Computed values

| formula | theory | remark | TS Al···C distance (bond cleavage) [Å] | net atomic Bader charges summed over the adsorbate in the transition state [e] | ZPVE correction to the forward barrier height [eV] |
|---|---|---|---|---|---|
| the reaction Al(C2H5)2* → Al(C2H5)* + C2H5* on Al/Ni-terminated NiAl(110) | rev-vdW-DF2 | the saddle has no imaginary mode on a rigid slab | 3.11 | 0.20 | -0.01 |